Simulation summary

1. ordered Sn0.5Ge0.5O2 (#109): optB88-vdW energy of mixing from GeO2 and SnO2 in the P42/mnm structure 44.44 meV/atom